Calculated properties

amorphous In-Ga-Zn oxide (In:Ga:Zn = 3:1:2), Zn atom (bonded to 4 O; 3.88 Å from the defect) at an O vacancy with one H 2.8 Å away (charge -1; as H on metal; the missing O was bonded to 1 In, 1 Ga and 2 Zn; the metals nearest to the vacant site are Ga at 1.5 Å, In at 1.8 Å, Zn at 2.7 Å, Zn at 2.9 Å and Zn at 3.0 Å)
functional: r2SCAN
remark: such values missed their lab check; a learned potential made the glass; it may ionize in a larger cell; metals trap two of the electrons, and in HSE06 such forms are almost never as stable as charge +1
quadrupole coupling C_Q of ⁶⁷Zn: 15.0 MHz
field-gradient asymmetry η: 0.85

non-crystalline In–Ga–Zn oxide with [In]:[Ga]:[Zn] = 1:3:6, Zn atom (bonded to 4 O at 1.89 to 2.06 Å), defect-free, melt-quenched sample 7
functional: r2SCAN
remark: such values missed their lab check; a learned potential made the glass
quadrupole coupling C_Q of ⁶⁷Zn: 27.6 MHz
field-gradient asymmetry η: 0.21

non-crystalline In–Ga–Zn oxide with [In]:[Ga]:[Zn] = 3:2:1, Zn atom (bonded to 3 O; to 4 O without the defect; 2.54 Å from the defect) at an O vacancy holding one H (charge +1; as H on metal; the missing O was bonded to 1 Ga and 3 Zn; nearest metals Ga at 1.8 Å, Zn at 2.1 Å, Zn at 2.4 Å, Zn at 2.5 Å and In at 3.2 Å)
functional: r2SCAN
remark: such values missed their lab check; a learned potential made the glass
quadrupole coupling C_Q of ⁶⁷Zn: 57.8 MHz
field-gradient asymmetry η: 0.25

amorphous InZnO_x (In/Zn = 1/2), Zn atom (neighbours O at 1.96, 2.00, 2.03 and 2.04 Å; nearest metal Zn at 2.60 Å; 2.56 Å from the defect) at interstitial H (charge +1; as a hydroxyl; nearest metals Zn at 2.5 Å, Zn at 2.6 Å, Zn at 2.6 Å, Zn at 2.7 Å and Zn at 2.9 Å)
functional: LAK on r²SCAN geometries
remark: such values missed their lab check; a learned potential made the glass
quadrupole coupling C_Q of ⁶⁷Zn: 24.8 MHz
field-gradient asymmetry η: 0.45

amorphous GaZnO_x (Ga/Zn = 1/2), Zn atom (bonded to 4 O; 3.89 Å from the defect) at an O vacancy holding one H (charge +1; as H on metal; the missing O was bonded to 1 Ga and 2 Zn; nearest metals Ga at 1.7 Å, Zn at 1.9 Å, Zn at 3.3 Å, Zn at 3.3 Å and Ga at 3.3 Å)
functional: r2SCAN
remark: such values missed their lab check; a learned potential made the glass
quadrupole coupling C_Q of ⁶⁷Zn: 21.9 MHz
field-gradient asymmetry η: 0.34

amorphous GaZnO_x (Ga/Zn = 2/1), Zn atom (bonded to 4 O and 1 H; to 4 O without the defect; 1.93 Å from the defect) at an O vacancy holding two H (charge 0; as two H on metals; the missing O was bonded to 2 Ga and 2 Zn; nearest metals Ga at 2.2 Å, Ga at 2.4 Å, Zn at 2.5 Å, Zn at 2.6 Å and Ga at 3.6 Å)
functional: HSE06 on r²SCAN geometries
remark: such values missed their lab check; a learned potential made the glass
quadrupole coupling C_Q of ⁶⁷Zn: -16.6 MHz

amorphous In-Zn oxide (In:Zn = 1:3), Zn atom (bonded to 4 O at 1.93 to 2.02 Å), defect-free, quenched sample 6
functional: HSE06 on r²SCAN geometries
remark: such values missed their lab check; a learned potential made the glass
quadrupole coupling C_Q of ⁶⁷Zn: 13.4 MHz

non-crystalline In–Ga–Zn oxide with [In]:[Ga]:[Zn] = 2:1:2, Zn atom (bonded to 4 O at 1.96 to 2.00 Å), defect-free, melt-quenched sample 6
functional: HSE06 on r²SCAN geometries
remark: such values missed their lab check; a learned potential made the glass
quadrupole coupling C_Q of ⁶⁷Zn: 12.0 MHz

non-crystalline In–Ga–Zn oxide with [In]:[Ga]:[Zn] = 1:4:1, Zn atom (bonded to 4 O at 1.96 to 2.00 Å) (the lower in coupling of 2 such), defect-free, melt-quenched sample 3
functional: HSE06 on r²SCAN geometries
remark: such values missed their lab check; a learned potential made the glass
quadrupole coupling C_Q of ⁶⁷Zn: 18.1 MHz

non-crystalline In–Ga–Zn oxide with [In]:[Ga]:[Zn] = 2:1:3, Zn atom (bonded to 4 O; 3.48 Å from the defect) at interstitial H (charge -1; as H on metal; nearest metals Zn at 1.5 Å, Zn at 1.8 Å, Zn at 1.9 Å, Zn at 2.9 Å and Zn at 3.4 Å)
functional: LAK on r²SCAN geometries
remark: such values missed their lab check; a learned potential made the glass; usually not the lowest form at this charge; includes a lasting rearrangement of the glass
quadrupole coupling C_Q of ⁶⁷Zn: 26.1 MHz

amorphous GaZnO_x (Ga/Zn = 1/1), Zn atom (bonded to 4 O at 1.93 to 2.03 Å), defect-free, melt-quenched sample 8
functional: HSE06 on r²SCAN geometries
remark: such values missed their lab check; a learned potential made the glass
quadrupole coupling C_Q of ⁶⁷Zn: 22.3 MHz

non-crystalline In–Ga–Zn oxide with [In]:[Ga]:[Zn] = 4:2:3, Zn atom (bonded to 3 O; to 4 O without the defect; 2.01 Å from the defect) at an O vacancy (charge 0; the missing O was bonded to 2 In and 1 Zn; nearest metals In at 1.8 Å, Zn at 2.0 Å, In at 2.1 Å, In at 3.5 Å and Ga at 3.5 Å)
functional: r2SCAN
remark: such values missed their lab check; a learned potential made the glass
quadrupole coupling C_Q of ⁶⁷Zn: 47.7 MHz
field-gradient asymmetry η: 0.43

amorphous In-Zn oxide (In:Zn = 1:5), Zn atom (bonded to 4 O; to 5 O without the defect; 3.11 Å from the defect) at interstitial H (charge +1; as a hydroxyl; nearest metals Zn at 2.4 Å, Zn at 2.4 Å, Zn at 2.6 Å, Zn at 2.6 Å and In at 2.7 Å)
functional: r2SCAN
remark: such values missed their lab check; a learned potential made the glass
quadrupole coupling C_Q of ⁶⁷Zn: -19.5 MHz
field-gradient asymmetry η: 0.69

amorphous InGaZnO4 (cooled at 270 K/ps), Zn atom (bonded to 3 O and 1 H; to 4 O without the defect; 1.66 Å from the defect) at an O vacancy with one H 3.5 Å away (charge -1; as H on metal; the missing O was bonded to 1 In and 3 Zn; the metals nearest to the vacant site are In at 1.6 Å, In at 1.8 Å, Zn at 2.0 Å, Zn at 3.6 Å and In at 3.9 Å)
functional: HSE06 on r²SCAN geometries
remark: such values missed their lab check; a learned potential made the glass; metals trap two of the electrons, and in HSE06 such forms are almost never as stable as charge +1; includes a lasting rearrangement of the glass
quadrupole coupling C_Q of ⁶⁷Zn: 21.4 MHz

amorphous GaZnO_x (Ga/Zn = 1/5), Zn atom (bonded to 4 O; 3.45 Å from the defect) at interstitial H (charge +1; as a hydroxyl; nearest metals Zn at 2.4 Å, Zn at 2.5 Å, Zn at 2.5 Å, Zn at 2.6 Å and Zn at 2.6 Å)
functional: LAK on r²SCAN geometries
remark: such values missed their lab check; a learned potential made the glass
quadrupole coupling C_Q of ⁶⁷Zn: 30.6 MHz

amorphous In-Ga-Zn oxide (In:Ga:Zn = 2:1:1), Zn atom (bonded to 5 O; to 4 O without the defect; 3.57 Å from the defect) at an O vacancy holding one H (charge -1; as H on metal; the missing O was bonded to 3 In and 1 Zn; nearest metals In at 1.8 Å, In at 2.1 Å, Zn at 2.2 Å, In at 2.3 Å and Ga at 3.2 Å)
functional: HSE06 on r²SCAN geometries
remark: such values missed their lab check; a learned potential made the glass; it may ionize in a larger cell; metals trap two of the electrons, and in HSE06 such forms are almost never as stable as charge +1
quadrupole coupling C_Q of ⁶⁷Zn: -31.6 MHz